DFT results

* 4H-carborundum, vanadium dopant on a Si site, 4H polytype, charge -1, spin 1, on the quasi-cubic site of Si, about C3v symmetry, nucleus: Si with 4 C at 1.85 to 1.91 Å, 3.05 Å from the atom with the most spin, mean of 3 alike: r2SCAN on HSE06 geometries (remark: the isotropic part lacks core polarization) ²⁹Si isotropic hf coupling (A_xx + A_yy + A_zz)/3 -20.1 MHz, b(²⁹Si) (A∥ = a + 2b) -0.84 MHz